According to r²SCAN + spin-orbit coupling, holes in CuInZrS3 [Cmcm] (remark: The undoped crystal's own electrons and holes change the coefficient by 10 μV/K or more up to 10¹⁸ per cm³ at 600 K and up to 10¹⁹ at 900 K, and the second set's often at heavier doping and lower temperature too. Those values hang on the gap, and on giving electrons and holes the same relaxation time. r2SCAN usually makes a gap too narrow. HSE06 gives these bands a gap of 1.14 eV) has a S at carrier concentration 1e+18 cm⁻³ and T = 900 K of 117 uV/K, a S at carrier concentration 1e+19 cm⁻³ and T = 900 K of 393 uV/K, a S at carrier concentration 1e+20 cm⁻³ and T = 900 K of 263 uV/K and a S at carrier concentration 1e+21 cm⁻³ and T = 900 K of 113 uV/K.
At the r²SCAN and r²SCAN+rVV10 level, LaAgTeS [No. 166] shows a frequency of the highest polar LO mode of 282 1/cm.